Computed values

Crystal  Space group  Theory  Remark  Highest phonon wavenumber at q = 0 (without LO–TO splitting) [1/cm]
Ti4C2SbP  No. 187  GGA-PBEsol  without LO-TO splitting  593